[ωB97M-V//r²SCAN+rVV10 with a CCSD(T) cluster correction] amorphous SiO2 with 4.1 OH per nm², etch step (*O)3Si(OH) + HF(g) + HF(g) → (*O)2SiF(OH) + *OH + HF(g) (HF breaking the Si-O back bond, with a second HF as the proton's relay), at a site where one Si atom starts bonded to O at 1.59, O at 1.61, O at 1.64, O at 1.65 Å, 1.45 nm² cell (remark: r2SCAN+rVV10 missed its lab check on barriers; a higher saddle may lie on the way; one patch of a glass that a learned potential made; one site of one small amorphous model; the saddle covers only part of the step; the surface is metastable, as it has a lower form): activation energy E_a, referenced to the adsorbed state = 1.42 eV